According to r2SCAN+rVV10, tricarbonyl(cycloheptatriene)molybdenum adsorbed on a full inhibitor layer of aniline (bound by aniline → C6H6N* + ½ H2; 2.6 per nm²), less one molecule per cell, on Mo (110), bare (supercell area of 1.54 nm²) (remark: the adsorbed molecule has taken so much charge that it has all but reacted) has a shortest distance from the molecule's O to the surface's Mo of 2.06 Å, a shortest distance from the molecule's C to the surface's Mo of 2.13 Å, a precursor Mo height relative to the top of the undisturbed layer (highest heavy atom) of 0.2 Å and a net Bader charge on the adsorbed molecule of -3.16 e.